Calculated properties

Compound & System & Theory & Remark & Stable charge state at the VBM of amorphous InGaZn$_{4}$O$_{7}$ [e] & Equilibrium defect charge in the n-type limit, E$_{F}$ = E$_{C}$ of amorphous InGaZn$_{4}$O$_{7}$ [e] \\
\hline
N on O's site near the interface of amorphous Al2O3 on amorphous InGaZn4O7 & 0.3 Å into the amorphous Al2O3 from interface 1 & r2SCAN & one site in one model; shallow levels aren't counted; includes a wider rearrangement of the stack; a charge that is stable in HSE06 wasn't tried in r2SCAN & 1 & -1 \\